Q: What does ωB97X-D3(BJ) give for the gas-phase reaction Ru(cyclo[CHCHCHCHN])(EtCp) + Si(NH2)4 → Ru(cyclo[CHCHCHCHN])(NHSi(NH2)3) + EtCpH (second reactant: a molecular model of an amino group; surface modeled: silicon nitride; EtCpH: 1-ethylcyclopentadiene) (remark: the new group bends back onto the metal, which a surface may not allow)?
A: The Ru-N distance (new bond in the first product) is 1.95 Å, the Ru-N Mayer bond order (new bond in the first product) is 0.73 and the Hirshfeld charge on the Ru in the first product is 0.32 e.